Calculated properties

formula, case, method, stretched Rh-C bond length in the TS geometry (bond breaking) [Å], "ν_imag of the transition state (magnitude, slab frozen) [cm^-1]", Bader charge on the adsorbate in the transition state (net) [e], ZPE difference between transition state and initial state [eV]
"surface RhCl(CO)2 splitting into RhCl(CO) and CO, all adsorbed, on Al/Rh-terminated RhAl(110) precovered with 4.0 C2H5 per nm²", in-plane cell area 1.01 nm², rev-vdW-DF2, 2.69, 73, -1.17, -0.01